Calculated properties

DFT (r2SCAN) gives intermetallic Y4MgAg3 (space group #47) a partial DOS of Y 4d states at E_F per eV and Y atom of 0.96 and a partial DOS of Ag 4d states at E_F per eV and Ag atom of 0.055. DFT (r2SCAN) gives the lanthanum chromium indium germanide La3CrIn3Ge2 (space group #189) a partial DOS of La 5d states at E_F per eV and La atom of 0.51, a partial DOS of La 4f states at E_F per eV and La atom of 0.046, a partial DOS of Cr 3d states at E_F per eV and Cr atom of 0.32, a partial DOS of In 5s states at E_F per eV and In atom of 0.018, a partial DOS of In 5p states at E_F per eV and In atom of 0.18 and a partial DOS of Ge 4s states at E_F per eV and Ge atom of 0.018. r²SCAN+rVV10 gives ZnY8As3Te4 (space group #166) a partial DOS of Y 4d states at E_F per eV and Y atom of 0.35, a partial DOS of Zn 3d states at E_F per eV and Zn atom of 0.005, a partial DOS of As 4s states at E_F per eV and As atom of 0.002, a partial DOS of As 4p states at E_F per eV and As atom of 0.037, a partial DOS of Te 5s states at E_F per eV and Te atom of 0.002 and a partial DOS of Te 5p states at E_F per eV and Te atom of 0.052. DFT (r2SCAN) predicts that Zn3Al (space group C2/m) has a partial DOS of Zn 3d states at E_F per eV and Zn atom of 0.010 and a partial DOS of Al 3p states at E_F per eV and Al atom of 0.29. DFT (r2SCAN) predicts that intermetallic Hf2Zr8Ti (space group #12) has a partial DOS of Hf 5d states at E_F per eV and Hf atom of 0.91, a partial DOS of Zr 4d states at E_F per eV and Zr atom of 0.97 and a partial DOS of Ti 3d states at E_F per eV and Ti atom of 0.56. DFT (r2SCAN) predicts that LaPO (space group #63) has a partial DOS of La 5d states at E_F per eV and La atom of 0.058, a partial DOS of La 4f states at E_F per eV and La atom of 0.031, a partial DOS of P 3p states at E_F per eV and P atom of 0.33 and a partial DOS of O 2p states at E_F per eV and O atom of 0.022. DFT (r2SCAN) gives PtGe4 (space group P4/nbm) a partial DOS of Pt 5d states at E_F per eV and Pt atom of 0.23, a partial DOS of Ge 4s states at E_F per eV and Ge atom of 0.093 and a partial DOS of Ge 4p states at E_F per eV and Ge atom of 0.29. DFT (r2SCAN) gives Ca4Ga3 (space group R-3m) a partial DOS of Ca 3d states at E_F per eV and Ca atom of 0.27, a partial DOS of Ga 4s states at E_F per eV and Ga atom of 0.041 and a partial DOS of Ga 4p states at E_F per eV and Ga atom of 0.72. r²SCAN+rVV10 predicts that Cu2Bi2LaO4Se2 (space group #139) has a partial DOS of Se 4p states at E_F per eV and Se atom of 0.60. DFT (r2SCAN) predicts that Y5Mg4Cu (space group P4/mmm) has a partial DOS of Y 4d states at E_F per eV and Y atom of 1.07 and a partial DOS of Cu 3d states at E_F per eV and Cu atom of 0.11. DFT (r2SCAN) gives half-Heusler PbAuEr a partial DOS of Er 5d states at E_F per eV and Er atom of 0.076, a partial DOS of Au 5d states at E_F per eV and Au atom of 0.007, a partial DOS of Pb 6s states at E_F per eV and Pb atom of 0.00 and a partial DOS of Pb 6p states at E_F per eV and Pb atom of 0.024. DFT (r2SCAN) gives GaTi4GeN2 (space group #187) a partial DOS of Ti 3d states at E_F per eV and Ti atom of 0.76, a partial DOS of Ga 4s states at E_F per eV and Ga atom of 0.006, a partial DOS of Ga 4p states at E_F per eV and Ga atom of 0.15, a partial DOS of Ge 4s states at E_F per eV and Ge atom of 0.010, a partial DOS of Ge 4p states at E_F per eV and Ge atom of 0.19 and a partial DOS of N 2p states at E_F per eV and N atom of 0.044. DFT (r2SCAN) predicts that intermetallic La2Au2Al (space group #12) has a partial DOS of La 5d states at E_F per eV and La atom of 1.12, a partial DOS of La 4f states at E_F per eV and La atom of 0.13, a partial DOS of Au 5d states at E_F per eV and Au atom of 0.088 and a partial DOS of Al 3p states at E_F per eV and Al atom of 0.78. DFT (r2SCAN) predicts that intermetallic Co4RuGa5 (space group #123) has a partial DOS of Co 3d states at E_F per eV and Co atom of 0.32, a partial DOS of Ru 4d states at E_F per eV and Ru atom of 0.70, a partial DOS of Ga 4s states at E_F per eV and Ga atom of 0.006 and a partial DOS of Ga 4p states at E_F per eV and Ga atom of 0.079. DFT (r2SCAN) predicts that intermetallic MnAu8In2 (space group #12) has a partial DOS of Mn 3d states at E_F per eV and Mn atom of 0.34, a partial DOS of Au 5d states at E_F per eV and Au atom of 0.076, a partial DOS of In 5s states at E_F per eV and In atom of 0.13 and a partial DOS of In 5p states at E_F per eV and In atom of 0.37. DFT (r2SCAN) gives the strontium platinum tin antimonide SrPt2SnSb (space group #11) a partial DOS of Sr 4d states at E_F per eV and Sr atom of 0.30, a partial DOS of Pt 5d states at E_F per eV and Pt atom of 0.28, a partial DOS of Sn 5s states at E_F per eV and Sn atom of 0.055, a partial DOS of Sn 5p states at E_F per eV and Sn atom of 0.52, a partial DOS of Sb 5s states at E_F per eV and Sb atom of 0.078 and a partial DOS of Sb 5p states at E_F per eV and Sb atom of 0.34. r²SCAN+rVV10 gives intermetallic Sr3Ca2Bi3 (space group #193) a partial DOS of Sr 4d states at E_F per eV and Sr atom of 0.050, a partial DOS of Ca 3d states at E_F per eV and Ca atom of 0.005, a partial DOS of Bi 6s states at E_F per eV and Bi atom of 0.001 and a partial DOS of Bi 6p states at E_F per eV and Bi atom of 0.017. DFT (r2SCAN) predicts that intermetallic Zr5CuPb3 (space group #193) has a partial DOS of Zr 4d states at E_F per eV and Zr atom of 1.05, a partial DOS of Cu 3d states at E_F per eV and Cu atom of 0.11, a partial DOS of Pb 6s states at E_F per eV and Pb atom of 0.009 and a partial DOS of Pb 6p states at E_F per eV and Pb atom of 0.10. DFT (r2SCAN) predicts that intermetallic Y6Cu2Al (space group #71) has a partial DOS of Y 4d states at E_F per eV and Y atom of 0.86, a partial DOS of Cu 3d states at E_F per eV and Cu atom of 0.078 and a partial DOS of Al 3p states at E_F per eV and Al atom of 0.27. r²SCAN+rVV10 gives the barium strontium lanthanum selenide BaSr2LaSe4 (space group #10) a partial DOS of Ba 5d states at E_F per eV and Ba atom of 0.37, a partial DOS of Sr 4d states at E_F per eV and Sr atom of 0.29, a partial DOS of La 5d states at E_F per eV and La atom of 0.98, a partial DOS of La 4f states at E_F per eV and La atom of 0.14 and a partial DOS of Se 4p states at E_F per eV and Se atom of 0.036. DFT (r2SCAN) gives intermetallic Y2Pt2In (space group #127) a partial DOS of Y 4d states at E_F per eV and Y atom of 0.66, a partial DOS of Pt 5d states at E_F per eV and Pt atom of 0.18, a partial DOS of In 5s states at E_F per eV and In atom of 0.044 and a partial DOS of In 5p states at E_F per eV and In atom of 0.70. r²SCAN+rVV10 predicts that Sc3HfSb4 (space group Cmmm) has a partial DOS of Sc 3d states at E_F per eV and Sc atom of 0.39, a partial DOS of Hf 5d states at E_F per eV and Hf atom of 0.62, a partial DOS of Sb 5s states at E_F per eV and Sb atom of 0.003 and a partial DOS of Sb 5p states at E_F per eV and Sb atom of 0.084. DFT (r2SCAN) gives V4As2N (space group Pbam) a partial DOS of V 3d states at E_F per eV and V atom of 0.99, a partial DOS of As 4s states at E_F per eV and As atom of 0.015, a partial DOS of As 4p states at E_F per eV and As atom of 0.085 and a partial DOS of N 2p states at E_F per eV and N atom of 0.12. DFT (r2SCAN) predicts that BaAu2ZnIn (space group I-4m2) has a partial DOS of Ba 5d states at E_F per eV and Ba atom of 0.67, a partial DOS of Au 5d states at E_F per eV and Au atom of 0.075, a partial DOS of Zn 3d states at E_F per eV and Zn atom of 0.005, a partial DOS of In 5s states at E_F per eV and In atom of 0.067 and a partial DOS of In 5p states at E_F per eV and In atom of 0.86. DFT (r2SCAN) predicts that intermetallic Ca3Au4Sn2 (space group #12) has a partial DOS of Ca 3d states at E_F per eV and Ca atom of 0.35, a partial DOS of Au 5d states at E_F per eV and Au atom of 0.079, a partial DOS of Sn 5s states at E_F per eV and Sn atom of 0.035 and a partial DOS of Sn 5p states at E_F per eV and Sn atom of 0.62. DFT (r2SCAN) gives Ti2ON (space group #123) a partial DOS of Ti 3d states at E_F per eV and Ti atom of 0.91, a partial DOS of O 2p states at E_F per eV and O atom of 0.10 and a partial DOS of N 2p states at E_F per eV and N atom of 0.12. DFT (r2SCAN) predicts that intermetallic PtZnBi (space group #216) has a partial DOS of Pt 5d states at E_F per eV and Pt atom of 0.19, a partial DOS of Zn 3d states at E_F per eV and Zn atom of 0.009, a partial DOS of Bi 6s states at E_F per eV and Bi atom of 0.020 and a partial DOS of Bi 6p states at E_F per eV and Bi atom of 0.50. DFT (r2SCAN) gives AuIn4 (space group Ccce) a partial DOS of Au 5d states at E_F per eV and Au atom of 0.061, a partial DOS of In 5s states at E_F per eV and In atom of 0.098 and a partial DOS of In 5p states at E_F per eV and In atom of 0.35. DFT (r2SCAN) predicts that intermetallic Sr2Pd2Ga3 (space group #12) has a partial DOS of Sr 4d states at E_F per eV and Sr atom of 0.36, a partial DOS of Pd 4d states at E_F per eV and Pd atom of 0.18, a partial DOS of Ga 4s states at E_F per eV and Ga atom of 0.037 and a partial DOS of Ga 4p states at E_F per eV and Ga atom of 0.44. DFT (r2SCAN) gives the yttrium platinum silicide YPt2Si2 (space group #129) a partial DOS of Y 4d states at E_F per eV and Y atom of 0.64, a partial DOS of Pt 5d states at E_F per eV and Pt atom of 0.33 and a partial DOS of Si 3p states at E_F per eV and Si atom of 0.32. DFT (r2SCAN) predicts that Co2YB2C (space group #139) has a partial DOS of Y 4d states at E_F per eV and Y atom of 0.20, a partial DOS of Co 3d states at E_F per eV and Co atom of 0.88, a partial DOS of B 2p states at E_F per eV and B atom of 0.086 and a partial DOS of C 2p states at E_F per eV and C atom of 0.13. DFT (r2SCAN) gives the vanadium chromium silicide V6CrSi (space group #200) a partial DOS of V 3d states at E_F per eV and V atom of 0.58, a partial DOS of Cr 3d states at E_F per eV and Cr atom of 0.26 and a partial DOS of Si 3p states at E_F per eV and Si atom of 0.044.